First-principles data

## alpha-Al2O3, zinc replacing aluminum complexed with hydrogen in an interstitial position, charge -1, spin 1/2, about C3 symmetry, nucleus: Zn with 1 H at 1.77 Å and 6 O at 1.99 to 2.15 Å, part of the defect, 1.77 Å from the atom with the most spin
r2SCAN on HSE06 geometries results
remark: this charge is never the stable one
eQV_zz/h (⁶⁷Zn): 3.44 MHz
∫(ρ↑ − ρ↓) dV over the atom's Voronoi cell: 0.029 electrons

## ZnO, copper replacing zinc complexed with gallium replacing zinc, charge +1, spin 1/2, about C1 symmetry, nucleus: Zn with 4 O at 1.96 to 1.99 Å, 3.17 Å from the atom with the most spin
PBEsol on HSE06 geometries results
eQV_zz/h (⁶⁷Zn): -3.76 MHz
∫(ρ↑ − ρ↓) dV over the atom's Voronoi cell: 0.004 electrons

## InGaZnO4 [P2/m], technetium replacing gallium, Ga and Zn ordered in rows, charge 0, spin 2, about Cs symmetry, nucleus: Zn with 4 O at 1.97 to 2.03 Å, 3.14 Å from the atom with the most spin, mean of 2 alike
DD-PBE0 on HSE06 geometries results
eQV_zz/h (⁶⁷Zn): 9.79 MHz
∫(ρ↑ − ρ↓) dV over the atom's Voronoi cell: 0.004 electrons